Computed values

| crystal | symmetry | case | method | remark | result |
|---|---|---|---|---|---|
| Ba2SrMg(110) | P4mm | film 12.0 angstroms in thickness | r²SCAN+SOC | doubtful | density of states within about 0.2 eV of the Fermi energy 1.389 states/eV per atom |
| Fe3PtN | Pm-3m | - | DFT-PBEsol | - | bulk modulus 242 GPa |